## La4AuAg2Ga in R-3m, No. 166
DFT (r2SCAN) results
ΔHf: -0.5 eV per atom

## Ti5Sb3 (101) surface in I4/mcm, No. 140, 12.0 Å film
DFT-PBEsol results
work function: 4.1 eV

## Hf3Si (111) surface in Pm-3m, No. 221, 12.2 Å film
DFT (r2SCAN) results
average nearest-neighbor distance: 2.952 Å
slab thickness d between the centres of the outermost atoms: 9.703 Å
shortest nearest-neighbor distance: 2.907 Å

## Cd4Zn3S6Se in R3m, No. 160, neutral selenium-on-sulfur antisite (site 1 of 6), 42-atom cell, from the pure elements
r2SCAN+D3(BJ) results
remark: doubtful: it includes the strain energy of another functional's geometry
formation energy E_f: 0.3 eV